Formula & Symmetry & System & Method & Remark & Result \\
\hline
CaAg2Ge2 & I4/mmm & dilute Mn solute & DFT-r2SCAN & it replaces Ag; with a chemical potential of 0.0 eV for the replaced atom & E_sol relative to the pure solute element -0.41 eV \\
SrPdIn4 & Cmcm & dilute Si solute & DFT-r2SCAN & it replaces In; with a chemical potential of -0.16 eV for the replaced atom & E_sol relative to the pure solute element 0.39 eV \\
alpha-zirconium & - & isolated Ru solute atom & DFT-r2SCAN & it replaces Zr & E_sol relative to the pure solute element 0.57 eV; enthalpy of solution at saturation 2.01 eV; volume change ΔV -14.5 Å³ per solute atom; vacancy–solute binding energy at the most strongly binding neighbor site 0.66 eV \\
PbOsO3 & Fd-3m, no. 227 & isolated Cu solute atom & DFT-r2SCAN & it replaces Os; with a chemical potential of 0.0 eV for the replaced atom & E_sol relative to the pure solute element 0.01 eV \\
Sr3Al2Ge2 & Immm, no. 71 & isolated Ga solute atom & DFT-r2SCAN & it replaces Ge; with a chemical potential of -1.37 eV for the replaced atom & E_sol relative to the pure solute element -0.77 eV \\
B1 zirconium(III) nitride & - & isolated Si solute atom & DFT-r2SCAN & it replaces Zr; with a chemical potential of -2.72 eV for the replaced atom & E_sol relative to the pure solute element 2.23 eV \\
niobium monophosphide (NbP) & I4_1md, no. 109 & isolated Rh solute atom & DFT-r2SCAN & it replaces Nb; with a chemical potential of -2.11 eV for the replaced atom & E_sol relative to the pure solute element 0.19 eV \\
Ti4C3N & Pm-3m, no. 221 & isolated Zn solute atom & DFT-r2SCAN & it replaces N; with a chemical potential of -3.18 eV for the replaced atom & E_sol relative to the pure solute element 3.04 eV \\
nickel bismuthide (NiBi) & Cmcm, no. 63 & isolated Ru solute atom & DFT-r2SCAN & it replaces Ni; with a chemical potential of 0.0 eV for the replaced atom & E_sol relative to the pure solute element 0.52 eV \\
Ti3VN4 & Pm-3m, no. 221 & dilute point defect O_N & DFT-r2SCAN & with a chemical potential of -2.14 eV for the replaced atom & E_sol relative to the pure solute element -3.95 eV \\
1T-vanadium(IV) selenide & P-3m1, no. 164 & isolated Pd solute atom & r2SCAN+rVV10 & it replaces V; with a chemical potential of -2.55 eV for the replaced atom & E_sol relative to the pure solute element -0.72 eV \\
D023-ZrGa3 & - & isolated Cu solute atom & DFT-r2SCAN & it replaces Ga; with a chemical potential of -0.16 eV for the replaced atom & E_sol relative to the pure solute element -0.23 eV \\
NiPd2Te2 & Ibam, no. 72 & isolated Se solute atom & DFT-r2SCAN & it replaces Te; with a chemical potential of -0.4 eV for the replaced atom & E_sol relative to the pure solute element -0.35 eV \\
Cr3B4 & Immm, no. 71 & isolated Pt solute atom & DFT-r2SCAN & it replaces Cr; with a chemical potential of -0.64 eV for the replaced atom & E_sol relative to the pure solute element 0.79 eV \\
Ti3SiN2 & P63/mmc & dilute Mg solute & DFT-r2SCAN & it replaces Ti; with a chemical potential of -1.54 eV for the replaced atom & E_sol relative to the pure solute element -0.07 eV \\
LaScSb & I4/mmm, no. 139 & isolated Mn solute atom & r2SCAN+rVV10 & it replaces Sb; with a chemical potential of -3.01 eV for the replaced atom & E_sol relative to the pure solute element 0.50 eV \\
VCr2C & Cmcm, no. 63 & isolated Ge solute atom & DFT-r2SCAN & it replaces V; with a chemical potential of -1.2 eV for the replaced atom & E_sol relative to the pure solute element 0.94 eV \\
L12 Mn3Ir & - & isolated Zn solute atom & DFT-r2SCAN & it replaces Mn; with a chemical potential of -0.23 eV for the replaced atom & E_sol relative to the pure solute element -0.19 eV \\
L10 NiPt & P4/mmm, no. 123 & isolated Sn solute atom & DFT-r2SCAN & it replaces Ni; with a chemical potential of -0.16 eV for the replaced atom & E_sol relative to the pure solute element -0.64 eV \\
ZrMn6Ge6 & P6/mmm, no. 191 & isolated As solute atom & DFT-r2SCAN & it replaces Ge; with a chemical potential of 0.0 eV for the replaced atom & E_sol relative to the pure solute element -0.20 eV \\
tetrapalladium sulfide (Pd4S) & P-42_1c, no. 114 & dilute point defect O_S & DFT-r2SCAN & with a chemical potential of -1.09 eV for the replaced atom & E_sol relative to the pure solute element 0.68 eV \\
SrAu2Si2 & I4/mmm & dilute B solute on Si's site & DFT-r2SCAN & with a chemical potential of 0.0 eV for the replaced atom & E_sol relative to the pure solute element 1.70 eV \\
WC-type molybdenum monophosphide & - & isolated Y solute atom & DFT-r2SCAN & it replaces Mo; with a chemical potential of -1.16 eV for the replaced atom & E_sol relative to the pure solute element -0.67 eV \\
Fe2CoGe & F-43m & dilute W solute & DFT-r2SCAN & it replaces Ge; with a chemical potential of -0.03 eV for the replaced atom & E_sol relative to the pure solute element 0.64 eV \\
Ni3PtSi4 & P21/m & dilute Nb solute & DFT-r2SCAN & it replaces Pt; with a chemical potential of -1.3 eV for the replaced atom & E_sol relative to the pure solute element 0.26 eV \\
NiCu3 & Pm-3m, no. 221 & isolated Al solute atom & DFT-r2SCAN & it replaces Cu; with a chemical potential of 0.0 eV for the replaced atom & E_sol relative to the pure solute element -1.59 eV \\
Zr4CuP & P4/mcc & dilute B solute on P's site & DFT-r2SCAN & with a chemical potential of -3.6 eV for the replaced atom & E_sol relative to the pure solute element -1.40 eV \\
SrAl4 & I4/mmm, no. 139 & isolated Si solute atom & DFT-r2SCAN & it replaces Al; with a chemical potential of -0.2 eV for the replaced atom & E_sol relative to the pure solute element -0.16 eV \\
orthorhombic palladium diselenide & - & isolated Sb solute atom & r2SCAN+rVV10 & it replaces Se; with a chemical potential of -0.19 eV for the replaced atom & E_sol relative to the pure solute element -0.07 eV \\
ε-Cu3Sn & Cmcm & dilute Al solute & DFT-r2SCAN & it replaces Sn; with a chemical potential of 0.0 eV for the replaced atom & E_sol relative to the pure solute element -0.77 eV \\
D024 ZrPd3 & P6_3/mmc, no. 194 & isolated Mn solute atom & DFT-r2SCAN & it replaces Zr; with a chemical potential of -2.91 eV for the replaced atom & E_sol relative to the pure solute element -1.81 eV \\
BaRu2Ge2 & Fddd, no. 70 & isolated Au solute atom & DFT-r2SCAN & it replaces Ru; with a chemical potential of -0.4 eV for the replaced atom & E_sol relative to the pure solute element 0.00 eV \\